Calculated properties

bare TiN(100) slab, full inhibitor layer of dichlorodimethylsilane (bound by SiMe2Cl2 → SiC2H6Cl* + Cl*), grafting density 1.7 molecules/nm², 1.78 nm² simulation cell by r2SCAN+rVV10 (remark: its electronic state is in doubt) → largest opening diameter after removal of the most weakly bound molecule 6.1 Å, vdW surface coverage fraction 0.71, largest pinhole diameter 3.4 Å, mean top-atom height of the adsorbed molecules above the surface 4.1 Å
a-HfO₂ slab with 6.7 surface OH per nm², full inhibitor layer of trimethoxy(phenyl)silane (bound by SiPh(OMe)3 + H* → SiC8H11O2* + CH4O), grafting density 2.5 molecules/nm², 1.19 nm² simulation cell by r2SCAN+rVV10 (remark: one patch of a glass that a learned potential made; sensitive to the site) → largest opening diameter after removal of the most weakly bound molecule 4.8 Å, vdW surface coverage fraction 0.97, largest pinhole diameter 0.8 Å, mean top-atom height of the adsorbed molecules above the surface 5.6 Å
amorphous SiO2 with 4.1 OH per nm², full inhibitor layer of (tert-butyl)(dimethylamino)dimethylsilane (bound by SiMe2(tBu)(NMe2) + H* → SiC6H15* + C2H7N), 1.45 nm² cell, 2.1 molecules per nm² by r2SCAN+rVV10 (remark: one patch of a glass that a learned potential made; the slab has a lower form) → largest opening diameter after removal of the most weakly bound molecule 5.1 Å, vdW surface coverage fraction 0.77, largest pinhole diameter 5.0 Å, mean top-atom height of the adsorbed molecules above the surface 4.3 Å
bare Cu(111), full inhibitor layer of FC6H4NH2 (bound by FC6H4NH2 → C6H5NF* + ½ H2), 1.48 nm² cell, 5.4 molecules per nm² by r2SCAN+rVV10 (remark: the full layer is unfavourable at 200 °C and 100 Pa) → largest opening diameter after removal of the most weakly bound molecule 2.0 Å, vdW surface coverage fraction 1, largest pinhole diameter 0.0 Å, mean top-atom height of the adsorbed molecules above the surface 6.5 Å
bare C54-TiSi2(001), full inhibitor layer of trimethoxy(propyl)silane (bound by Si(nPr)(OMe)3 → SiC5H13O2* + CH3O*), 1.57 nm² cell, 1.3 molecules per nm² by r2SCAN+rVV10 (remark: sensitive to the site; the slab has a lower form) → largest opening diameter after removal of the most weakly bound molecule 8.4 Å, vdW surface coverage fraction 0.78, largest pinhole diameter 1.9 Å, mean top-atom height of the adsorbed molecules above the surface 4.7 Å
Ru (0001), bare, full inhibitor layer of butylphosphonic acid (bound by BuPO3H2 → PC4H10O3* + ½ H2), grafting density 5.7 molecules/nm², 1.57 nm² simulation cell by r2SCAN+rVV10 → largest opening diameter after removal of the most weakly bound molecule 2.2 Å
Mo (110), bare, full inhibitor layer of hexamethyldisilazane (bound by SiMe3(NHSiMe3) → SiC3H10N* + SiC3H9*), grafting density 1.3 molecules/nm², 1.54 nm² simulation cell by r2SCAN+rVV10 → largest opening diameter after removal of the most weakly bound molecule 6.6 Å, vdW surface coverage fraction 0.83, largest pinhole diameter 1.4 Å, mean top-atom height of the adsorbed molecules above the surface 5.6 Å
disordered RuO₂ on Ru(0001) with an OH density of 3.8 nm⁻² (ruthenium native-oxide model), full inhibitor layer of butanethiol (bound by BuSH + OH* → C4H9S* + H2O), grafting density 3.8 molecules/nm², 1.57 nm² simulation cell by r2SCAN+rVV10 (remark: its electronic state is in doubt; one patch of a glass that a learned potential made; sensitive to the site) → largest opening diameter after removal of the most weakly bound molecule 3.0 Å, vdW surface coverage fraction 0.94, largest pinhole diameter 1.3 Å, mean top-atom height of the adsorbed molecules above the surface 4.7 Å